DFT results

According to HSE06 hybrid DFT, S-decorated O vacancy near the interface of amorphous SiO2 on amorphous InGaZnO4 (interface model 2) (0.5 Å into the amorphous InGaZnO4 from interface 1) (remark: one site in one model) has a total spin magnetisation in charge state 0 of 0.00 μB, a length of the shortest bond formed by the S atom, with Si, charge state 0 of 2.177 Å and an intrinsic atomic orbital (IAO) partial charge of S in charge state 0 of -0.71 e.